Calculated properties

A neutral Rh-on-Cu antisite (next to 6 Cu, 4 Pt and 2 Rh) in RhPt2Cu5 (I4/mmm) (32-atom cell) was studied in HSE, where its D(E) averaged from about 0.4 eV below to about 0.4 eV above E_F equals 0.531 states/eV per atom.
A sheet of Mo2VS3Se3 (Cm) (1 layer) was studied in r²SCAN+D3(BJ) (remark: doubtful), where its E_vac − E_F equals 5.59 eV.
Within HSE, the Al3ZnMg3 (10-11) surface (P6_3/m, hexagonal) (thickness t = 7.7 Å) is found to have a calculated band-gap energy of 0.00 eV.
Within MACE-MPA-0 (machine-learned potential), the Au2GeBi2 (100) surface (P-1, triclinic) (thickness t = 7.9 Å) is found to have a surface energy γ of 0.34 J m-2.
Within HSE, the AgMgBa (100) surface (I4/mmm, tetragonal) (thickness t = 9.4 Å) is found to have a calculated band-gap energy of 0.00 eV.
Within HISS, an isolated sheet of GaSF (Pnnm, orthorhombic) (1-layer slab) is found to have a calculated minimum vertical band gap of 5.662 eV and an orientationally averaged effective hole mass (harmonic average) of 0.469 m0.
PtPdNi2 (R3m) was studied in SevenNet-0 (machine-learned potential), where its lowest q = 0 optical phonon frequency ν_opt (minus sign if imaginary) equals 52.83 cm^-1.
Within GGA-PBEsol, Zn2NiRh (P4/mmm, tetragonal) is found to have a D(E) averaged from about 0.4 eV below to about 0.4 eV above E_F of 0.434 states/eV per atom.
LaN2 (C2/c, monoclinic) was studied in HSE, where its D(E) averaged from about 0.2 eV below to about 0.2 eV above E_F equals 0.416 states/eV per atom.
the Al4CoRh5 (110) surface (P4/mmm, tetragonal) (thickness t = 8.3 Å) was studied in vdW-DF (remark: doubtful: it includes the strain energy of another functional's geometry), where its surface energy γ equals 1.76 J m-2.
A substitutional Al impurity at the Mg site (Al_{Mg}) in In7Mg (Fm-3m, cubic) (substituted fraction x = 1/4) was studied in AM05 (remark: doubtful: it includes the strain energy of another functional's geometry), where its energy of substitution equals 0.85 eV.
CuAgLa2 (Pmc2_1, orthorhombic) was studied in r²SCAN, where its cell volume per atom equals 26.7 A^3/atom.